Computed values

| compound | symmetry | system | method | γ_surf [J/m^2] |
|---|---|---|---|---|
| YSc2AlN4 | C2/m, No. 12 | (0 1 0) face, 6.4 Å thin film | PBE | 1.93 |
| ZrGe | Pnma, No. 62 | (1 0 0) face, 14.2 Å thin film | MACE-MPA-0 (machine-learned potential) | 1.87 |